Simulation summary

crystal & space group & case & theory & remark & E$_{surf}$ [J/m2] \\
\hline
ordered Zr$_{0.5}$Ti$_{0.5}$O$_{2}$(100) slab & P-42$_{1}$m, tetragonal & film thickness 7.1 Å & DFT-LDA & doubtful: it includes the strain energy of another functional's geometry & 1.27 \\
PtAg$_{3}$(311) slab & Pm-3m, cubic & film thickness 6.0 Å & DFT (PBEsol) & - & 1.47 \\